First-principles data

## amorphous SiO2 with 4.1 OH per nm², reaction O-Si(SiCl3)Cl2* + H2O → O-Si(SiCl3)Cl(OH)* + HCl (co-reactant's ligand exchange; following O-H* + Si2Cl6 → O-Si(SiCl3)Cl2* + HCl; the grafted Si is bonded to one O of the surface; SiCl3 = trichlorosilyl), 1.45 nm² cell
r2SCAN+rVV10 results
remark: one patch of a glass that a learned potential made
length of the newly formed Si-O bond in the product: 1.61 Å